We ran RPBE//rev-vdW-DF2 on Ru(cyclo[CCHCHCHCHCH]) adsorbed on Ru(10-15) (remark: the same calculation in rev-vdW-DF2 missed its lab check) and found that its ΔEf (vs. Ru(s), CH4(g), H2(g)) is 6.90 eV.